ωB97X-D3(BJ) predicts that the reactant complex of the gas-phase ligand exchange Ta((CH3)3CN)(N(CH3)2)3 + Al(CH3)2Cl → Ta((CH3)3CN)(N(CH3)2)2Cl + Al(N(CH3)2)(CH3)2 (singlet) has a Ta-N distance (bond that the reaction breaks) of 1.98 Å, a Ta-N Mayer bond order (bond that the reaction breaks) of 1.20, a Al-Cl distance (bond that the reaction breaks) of 2.28 Å, a Al-Cl Mayer bond order (bond that the reaction breaks) of 0.65, a Ta-Cl distance (bond that the reaction forms) of 2.67 Å and a Ta-Cl Mayer bond order (bond that the reaction forms) of 0.45.
ωB97X-D3(BJ) gives the gas-phase ligand exchange Ta((CH3)3CN)(N(CH3)2)3 + SiH(CH3)3 → TaH((CH3)3CN)(N(CH3)2)2 + Si(CH3)3(N(CH3)2) a Ta-N distance (reacting bond in the first reactant) of 2.00 Å, a Ta-N Mayer bond order (reacting bond in the first reactant) of 1.06, a Hirshfeld charge on the Ta in the first reactant of 0.67 e, a Si-H distance (reacting bond in the second reactant) of 1.49 Å, a Si-H Mayer bond order (reacting bond in the second reactant) of 0.94 and a Hirshfeld charge on the Si in the second reactant of 0.36 e.